According to HSE12s, Hf2Zr2O (P-3m1) (remark: without LO-TO splitting) has a highest phonon wavenumber at q = 0 (without LO–TO splitting) of 433 cm-1.

At the DFT-PBEsol level, Y2PdZnO6 (R-3) (remark: without LO-TO splitting) shows a highest phonon wavenumber at q = 0 (without LO–TO splitting) of 627 cm-1.

At the PET-OMAD-S (machine-learned potential) level, β-wolfram (remark: without LO-TO splitting) shows a highest phonon wavenumber at q = 0 (without LO–TO splitting) of 238 cm-1.

According to hybrid DFT (HSE06), tetragonal TiTa2W (P4/mmm) (with the lattice vectors of TiTa2Cr) (remark: without LO-TO splitting) has a highest phonon wavenumber at q = 0 (without LO–TO splitting) of 261 cm-1.

At the DFT (r2SCAN) level, rhombohedral ZnHOF (R3m) (input geometry with Cm symmetry) (remark: without LO-TO splitting) shows a highest phonon wavenumber at q = 0 (without LO–TO splitting) of 3468 cm-1.

According to EAM (force field), tetragonal TiWCu (P4/nmm) (remark: without LO-TO splitting) has a highest phonon wavenumber at q = 0 (without LO–TO splitting) of 260 cm-1.

At the hybrid DFT (HSE06) level, hexagonal AuZn5 (P-62m) (at 7.5 gigapascals) (remark: without LO-TO splitting) shows a highest phonon wavenumber at q = 0 (without LO–TO splitting) of 228 cm-1.

According to PET-MAD-S 1.6 (machine-learned potential), rhombohedral HgSnF6 (R-3) (remark: without LO-TO splitting) has a highest phonon wavenumber at q = 0 (without LO–TO splitting) of 580 cm-1.

At the DFT-PBEsol level, trigonal Al8P7As (P3m1) (remark: without LO-TO splitting) shows a highest phonon wavenumber at q = 0 (without LO–TO splitting) of 475 cm-1.

At the DFT (r2SCAN) level, orthorhombic RbBeCl3 (Cmc2_1) (ε = +2.4% along [001], all other strain components zero) (remark: without LO-TO splitting) shows a highest phonon wavenumber at q = 0 (without LO–TO splitting) of 628 cm-1.

According to DFT (r2SCAN), Zr2ReRh (P4/mmm) (remark: without LO-TO splitting) has a highest phonon wavenumber at q = 0 (without LO–TO splitting) of 276 cm-1.

According to SevenNet-l3i5+D3(BJ) (machine-learned potential), tetragonal BiSbOS2 (P4/nmm) ((001)-plane biaxial strain: +3%, cell clamped out of plane) (remark: without LO-TO splitting) has a highest phonon wavenumber at q = 0 (without LO–TO splitting) of 481 cm-1.

At the hybrid DFT (HSE06) level, CsAlSe3 (Cc) (remark: without LO-TO splitting) shows a highest phonon wavenumber at q = 0 (without LO–TO splitting) of 404 cm-1.

At the PET-MAD-S 1.6 (machine-learned potential) level, monoclinic SrTeF6 (C2/m) (remark: without LO-TO splitting) shows a highest phonon wavenumber at q = 0 (without LO–TO splitting) of 561 cm-1.

At the DFT-PBEsol level, trigonal Sn3Pb3Si2 (P3m1) (remark: without LO-TO splitting) shows a highest phonon wavenumber at q = 0 (without LO–TO splitting) of 401 cm-1.

At the DFT (r2SCAN) level, hexagonal LaCoZn (P-6m2) (with the lattice vectors of LaIrZn) (remark: doubtful: the cells may be in different spin or electronic states, so their differences needn't come from the stated change; without LO-TO splitting) shows a highest phonon wavenumber at q = 0 (without LO–TO splitting) of 175 cm-1.